Computed values

## CoZn (No. 187), (11-20) surface plane, 7.7 Å thick film
DFT-PBEsol results
net moment: 0.68 μB per atom

## fcc Co
DFT-PBEsol results
net moment: 1.63 μB per atom
measured: saturation moment per atom 1.7 μB (fcc, approximate value)